Simulation summary

Calculations on NiSi(001) on top of monoclinic HfO₂(101̄) with r2SCAN+rVV10 yield a shortest interfacial contact distance of 1.66 Å and an interfacial dipole energy of 0.853 eV.
With r2SCAN+rVV10, we obtain for ScB₂(112̄0) on top of TlF(100) a shortest interfacial contact distance of 1.99 Å and an interfacial dipole energy of 0.698 eV.
With r2SCAN+rVV10, we obtain for YCrO₃(100) on top of B₆P(101̄1) a shortest interfacial contact distance of 1.45 Å and an interfacial dipole energy of -2.44 eV.
With r2SCAN+rVV10, we obtain for TiAl(101) on top of hexagonal MoS₂(0001) a shortest interfacial contact distance of 2.42 Å and an interfacial dipole energy of -0.466 eV.